Simulation summary

Crystal, Space group, Method, Bulk elastic modulus [GPa]
Sc3AlGeO8, Cm, PBEsol, 138